Computed values

With DFT (LDA), we obtain for InGaAlPTe3 (Cm) (remark: doubtful: the gap is so narrow that the bands may be crossed or inverted) a calculated Eg of 0.1 eV.
With TASK, we obtain for Zr2Nb2Pd (I4/mmm) a calculated Eg of 0.0 eV.
With DFT-HSE06, we obtain for HfTi4S10 (C2/m) a calculated Eg of 0.8 eV.
With optPBE-vdW, we obtain for RhNiAl2 (Cmmm) a calculated Eg of 0.0 eV.
With DFT-HSE06, we obtain for Li7TaO6 (R3) (ε_biax = -0.75% in the (11-20) plane) a calculated Eg of 6.1 eV.
With rMGGAC, we obtain for rock-salt magnesium selenide a calculated Eg of 3.0 eV. When MgSe (zincblende, F-43m) is measured, the band gap is 4.0 eV.
Calculations on Pt2CdGa2 (P-3m1) with DFT-HSE06 yield a calculated Eg of 0.0 eV.
Calculations on TaNbMo2C2 (P3m1) with DFT-PBEsol yield a calculated Eg of 0.0 eV.
With HISS, we obtain for Zr2MoMg (P4/mmm) a calculated Eg of 0.0 eV.
Calculations on FePt2Pd (P4/mmm) with DFT-r2SCAN (remark: not the ground state) yield a calculated Eg of 0.0 eV.
With TASK, we obtain for Na2InSbI6 (R3) a calculated Eg of 1.9 eV.
Calculations on ScAgCr2O8 (I-4m2) with DFT-HSE06 yield a calculated Eg of 2.1 eV.
Calculations on Hf2WPd (P4/mmm) (ε = +4.5% along [110], all other strain components zero) with rev-vdW-DF2 yield a calculated Eg of 0.0 eV.
With vdW-DF-cx, we obtain for TiPdGeSi (Pmn2_1) a calculated Eg of 0.0 eV.
Calculations on K2TlInCl8 (I-4) with DFT-HSE06 yield a calculated Eg of 4.0 eV.
With HSE06+D3, we obtain for GeH (R-3m) (remark: doubtful: it relaxed to a cell whose proportions differ from the given one's by over 8%) a calculated Eg of 1.8 eV.